SevenNet-l3i5 (machine-learned potential) run on Ca2ZrO4 (space group I4/mmm) finished: atomic volume = 14.9 Å³ per atom